DFT results

Formula  Symmetry  Case  Method  Remark  Minimum optical phonon frequency ω_min at the Γ point (imaginary modes negative) [cm⁻¹]
CaAu2Sn2  I4/mmm  -  r²SCAN  doubtful  -41.10
eta-AuSn4  Ccce, orthorhombic  -0.8% uniaxial deformation along [001]  MACE-MPA-0 (machine-learned potential)  -  16.34
tetragonal La1 P2 Rh2  I4/mmm, tetragonal  -  HSE06  -  86.95
orthorhombic Si1 Ti5  Cmmm, orthorhombic  -  PET-OMAD-S (machine-learned potential)  -  154.4